First-principles data

Calculations on interstitial chlorine in amorphous Ga₂O₃ (where at net charge -1 it sits as a chloride ion forming 2.36 Å, 2.46 Å and 2.59 Å Cl–Ga bonds, electron chemical potential at the CBM, referred to (1/2)Cl₂) with HSE06 (relaxed in HSE06) (remark: a learned potential made the glass; not checked against measurements; one site in one model) yield a formation energy (charge -1) of -1.32 eV.
Calculations on one Ir atom on a free-standing 1H-WS₂ sheet with a WS3 vacancy complex cut from the top side, three S neighbours of the missing W being absent (where the adatom comes to rest from above, 2D periodic sheet model with 77 atoms) with HSE06+rVV10 on r2SCAN+rVV10 geometries yield a highest filled level relative to the vacuum (on the atom's side) of -5.84 eV and a lowest empty level relative to the vacuum (on the atom's side) of -5.17 eV.
With r2SCAN+rVV10, we obtain for bis(ethylcyclopentadienyl)ruthenium adsorbed on a full inhibitor layer of 1,3-dimethylimidazol-2-ylidene (bound by IMe → C5H7N2* + ½ H2; 3.4 per nm²), less one molecule per cell, on clean TiN (100) facet (cell footprint 1.78 nm²) a shortest distance from the molecule's H to an inhibitor's C of 2.49 Å, a height of the precursor's Ru above the undisturbed layer's top heavy atom of 1.2 Å and a net Bader charge of the adsorbed molecule of -0.03 e.
Calculations on H trapped at a vacancy in Pt [Fm-3m] (vacancies in equilibrium, under 1 bar of H2, if no compound forms) with PBEsol on rescaled r2SCAN geometries (remark: not checked against measurements; run without spin, though r2SCAN would give the crystal moments) yield a log10 of the solubility in H atoms per host atom (100 °C) of -11.5, a log10 of the solubility in H atoms per host atom (400 °C) of -7.5 and a log10 of the solubility in H atoms per host atom (800 °C) of -5.6.
Calculations on an In atom (bonded to 5 O; 3.58 Å from the defect) at interstitial H (charge +1; as a hydroxyl; nearest metals In at 2.7 Å, Zn at 2.8 Å, In at 2.8 Å, In at 3.1 Å and In at 3.1 Å) in amorphous InGaZnO4 (cooled at 270 K/ps) with r2SCAN (remark: not checked against measurements; a learned potential made the glass; includes a lasting rearrangement of the glass; without the cell's charged background, about 0.2 eV higher per unit of positive charge; with the core hole its sign may differ) yield an initial-state In 1s binding-energy shift (relative to its element's mean in the defect-free film) of 0.14 eV and an initial-state In 1s binding-energy shift (relative to the same atom without the defect) of -0.27 eV.
Calculations on the reaction RhF2* → RhF* + F* on Al/Rh-terminated RhAl(110) with RPBE//rev-vdW-DF2 (remark: this method puts whole depositions too far uphill) yield a reaction energy (each species adsorbed separately) of -0.01 eV.
With PBEsol on HSE06 geometries, we obtain for a Si dangling bond (backed by three Si) (charge 0; spin moment 1 μB; 0.9 Å into the Si from the interface; nearest its centre are Si at 0.0 Å, Si at 2.3 Å and Si at 2.4 Å) in a stack of SiO₂/Si(001) (model 3) (remark: atoms' shifts narrowly missed their lab check; one small model of the interface) an initial-state Si 2p binding-energy shift caused by the defect (mean over 2 atoms 3.4 Å from the defect's centre) of 0.03 eV, an initial-state O 1s binding-energy shift caused by the defect (one atom 3.7 Å from the defect's centre) of 0.02 eV, an initial-state Si 2p binding-energy shift caused by the defect (mean over 2 atoms 3.8 Å from the defect's centre) of 0.01 eV, an initial-state Si 2p binding-energy shift caused by the defect (mean over 3 atoms 4.0 Å from the defect's centre) of 0.00 eV and an initial-state Si 2p binding-energy shift caused by the defect (mean over 3 atoms 4.1 Å from the defect's centre) of 0.00 eV.
Calculations on interstitial O in amorphous In-Ga-Zn oxide (In:Ga:Zn = 5:1:6) (at a site where it rests at charge 0 as a peroxide ion, with O bonded to Zn at 1.97 Å, Zn at 1.99 Å, and O bonded to In at 2.15 Å, In at 2.24 Å) with HISS (remark: a learned potential made the glass; not checked against measurements, and a related check on crystals missed; a single hole may be bound too weakly; one site in one model) yield a transition level below conduction band (0/-1) of 0.18 eV, a transition level below conduction band (-1/-2) of 1.40 eV, a transition level above valence band (0/-1) of 2.92 eV and a transition level above valence band (-1/-2) of 1.70 eV.
Calculations on CF₃I adsorbed on hydroxylated α-cristobalite SiO₂(101) with 4.9 single Si–OH groups per nm² (0.61 intact molecules per nm²) with HSE06-D3//r2SCAN+rVV10 (remark: the same calculation in r2SCAN+rVV10 missed its lab check) yield an adsorption energy (negative if bound) of -0.42 eV.
Calculations on the reaction of HBr with Ga(OH)₂(H₂O)–OGa(OH)₂(H₂O) (model compound for Ga₂O₃) that cleaves the Ga–O linkage in aqueous solution (microsolvated by 3 additional H2O, c(preassociated etchant) = 1 mol/L, entering ligand first adds to the metal center) with LC-ωPBE-D3(BJ)/SMD//B3LYP-D4 (remark: this method missed its lab check; the metal has fewer neighbors than in many solids, so may react far more easily than its film; the metal may hold too few waters; ωB97M-V's barriers on metals are below measured ones; forms with a further bridge, which can be much lower, were left out) yield a Gibbs energy barrier at 25 °C (largest rise from the reactants or any minimum reached first) of 38.0 kJ/mol and a log10 of the Eyring rate per bond in s⁻¹ (25 °C, 1 mol/L of preassociated etchant) of 6.1.
With LDA on r2SCAN+rVV10 geometries, we obtain for a tetragonal KNbO₃(001) thin film (space group P4mm) with gold (001) top and bottom electrodes shorted together (17 cation planes thick, ending in NbO2, fcc Au strained to fit the film, abrupt single-domain model) (remark: the same calculation in HSE06 missed its lab check; sensitive to the k-mesh; carriers spilled into the film in r2SCAN+rVV10, so barriers and fields reflect a pinned band edge, not the interface) an electron barrier (interface that the polarization points away from) of -0.33 eV, an electron barrier (interface that the polarization points toward) of -0.37 eV, a hole barrier (interface that the polarization points away from) of 1.84 eV and a hole barrier (interface that the polarization points toward) of 1.88 eV.
Calculations on *CH₃CCH → *CH₃CC + *H on the Al/Sc-terminated Al₃Sc(111) facet with harmonic transition-state theory on rev-vdW-DF2 (remark: this method missed its lab check on barriers) yield a log10 of the forward rate constant in s⁻¹ (200 °C) of -0.1, a log10 of the forward rate constant in s⁻¹ (300 °C) of 2.3, a log10 of the forward rate constant in s⁻¹ (400 °C) of 3.9, a log10 of the backward rate constant in s⁻¹ (300 °C, per site at unit coverages) of 4.4 and a log10 of the reaction probability per collision from the gas (300 °C) of 0.0.